[r2SCAN on r2SCAN+rVV10 geometries] amorphous HfO2 with 6.7 F per nm², O atom (bonded to C, and to Hf of the surface; accepting an H bond from O) of intact adsorbed acetylacetone (enol), coverage 0.84 per nm² (remark: one small patch, and a learned potential made the glass; the surface is metastable, as it has a lower form): ground-state partial charge on O from Bader analysis = -1.24 e, Bader charge of O with the core hole (hole charge included) = -0.75 e, increase in the adsorbate's Bader electron population with the core hole (an overestimate of the charge transfer) = 0.12
[r2SCAN on r2SCAN+rVV10 geometries] α-cristobalite SiO2(101) with 4.9 single silanols per nm², surface O atom (bonded to Si, and to Sn of the adsorbate; 0.3 Å below the adsorbate-free surface's top heavy atom) beside the adsorbed product of the step O-SnCl* + Sb(SiMe3)3 → O-Sn(Sb(SiMe3)2)* + SiMe3Cl (earlier: SnCl2 binds at O-H and loses Cl as HCl), coverage 0.61 per nm² (remark: the product may have lower forms): ground-state partial charge on O from Bader analysis = -1.51 e
[r2SCAN meta-GGA] hafnon (HfSiO4), F_O-Si_Hf pair, defect charge of -1: net atomic charge from Bader analysis for one O atom 3.6 Å from the center of the defect = -1.49 e, mean Bader charge on 2 O atoms at 3.7 Å from the defect centre = -1.49 e, net atomic charge from Bader analysis for one Hf atom 3.7 Å from the center of the defect = 2.72 e, net atomic charge from Bader analysis for one Si atom 4.0 Å from the center of the defect = 3.18 e
[r2SCAN on r2SCAN+rVV10 geometries] adsorbate-free W(110), O atom (in OH; bonded to H, and to 2 W of the surface; donating an H bond to O) of reacted BuPO3H2 (split into C4H10O2P (on W) and OH (on W)), 0.67 nm⁻² coverage (remark: other products may be lower): ground-state partial charge on O from Bader analysis = -1.28 e, Bader charge of O with the core hole (hole charge included) = -0.85 e, increase in the adsorbate's Bader electron population with the core hole (an overestimate of the charge transfer) = 0.50
[r2SCAN on r2SCAN+rVV10 geometries] hydroxylated anatase TiO2(001) surface (4.7 terminal OH/nm²), surface O atom (bonded to Ti; accepting an H bond from N, accepting an H bond from O; 0.2 Å below the adsorbate-free surface's top heavy atom) beside reacted NEt3 (turned into C6H16N (with H from the slab, with no bond to the surface)), 0.78 nm⁻² coverage (remark: the real surface's full reconstruction is left out; other products may be lower): ground-state partial charge on O from Bader analysis = -1.09 e, Bader charge of O with the core hole (hole charge included) = -0.69 e
[r2SCAN on r2SCAN+rVV10 geometries] bare β-Ga2O3 (010) surface, surface O atom (bonded to N of the adsorbate; 2.0 Å above the adsorbate-free surface's top heavy atom) beside reacted NF3 (split into NO (with O from the slab, with no bond to the surface) and 3 × F (on Ga)), 0.73 nm⁻² coverage (remark: the surface is metastable, as it has a lower form; other products may be lower): ground-state partial charge on O from Bader analysis = -0.54 e
[r2SCAN on r2SCAN+rVV10 geometries] a-InGaZnO4 (6.9 OH/nm²), surface O atom (bonded to Ga and In, and to Sn of the adsorbate; 0.4 Å below the adsorbate-free surface's top heavy atom) beside the adsorbed product of the step O-Sn(iPr)(NMe2)2* + H2O → O-Sn(iPr)(NMe2)(OH)* + HNMe2 (earlier: Sn(iPr)(NMe2)3 binds at O-H and loses NMe2 as HNMe2), 0.86 nm⁻² coverage (remark: one small patch, and a learned potential made the glass; the surface is metastable, as it has a lower form; the product may have lower forms): ground-state partial charge on O from Bader analysis = -1.28 e, Bader charge of O with the core hole (hole charge included) = -0.79 e
[r2SCAN meta-GGA] hexagonal La2O3, Cu_La, charge -2, atom: O with 1 Cu at 1.85 Å and 3 La at 2.39 to 2.46 Å, 1.8 Å from the defect: ground-state q_Bader(O) = -1.31 e, change in O Bader charge relative to the perfect crystal = 0.06 e